DFT results

Ti2NbMo3 (C2/m) by PET-MAD-S 1.6 (machine-learned potential) => ΔHf -0.12 eV atom⁻¹
MgY3Al2 (P4/mmm) by r2SCAN+SOC => ΔHf -0.37 eV atom⁻¹
MgAt2 (I-42d) by r²SCAN => ΔHf -1.22 eV atom⁻¹
InAlNSb (P-4m2) by PET-OMat-S (machine-learned potential) => ΔHf -0.11 eV atom⁻¹